DFT results

crystal; symmetry; system; method; remark; surface energy [J/m²]
WMoSi4; C2/m; (100) surface, 4.1 Å film; PBEsol; doubtful: it includes the strain energy of another functional's geometry; 2.6
MgTe; P6422; (10-10) surface, 14.2 Å film; MS2; doubtful: it includes the strain energy of another functional's geometry; 0.4
(100) beta-gallium oxide surface; -; 18.2 Å film; PBE+D3(BJ); doubtful: it includes the strain energy of another functional's geometry; 0.8
(110) B2 TiZn surface; Pm3̄m; 8.8 Å film; PBEsol; -; 2.1